Q: What does r²SCAN give for rhombohedral ordered Ba0.5Sr0.5S (No. 166)?
A: The volumetric mass density is 3.96 g/cm3, the E_compound − E_competing phases is 13 meV/atom and the cohesive energy is 4.87 eV atom⁻¹.

Task: estimate the r²SCAN result for monoclinic V3CN (No. 12).
Answer: formation enthalpy -0.89 eV atom⁻¹